Formula & Symmetry & Method & Result \\
\hline
monoclinic Mn1 Na2 S6 Sc2 & C2/m, #12 & r²SCAN shifted to the HSE06 gap & calculated onset above band gap 0.27 eV; onset of direct absorption at 10 per μm 2.16 eV; direct absorption at 589 nm 7.3 per μm; efficiency of an ideal solar cell 0.5 μm thick by direct absorption 24.4 % \\
tetragonal Au3 Ge4 Pd1 Y2 & P-4m2, #115 & r²SCAN & reflectance (450 nm) 51 %; reflectance (550 nm) 55 %; reflectance (633 nm) 56 %; reflectance (650 nm) 57 % \\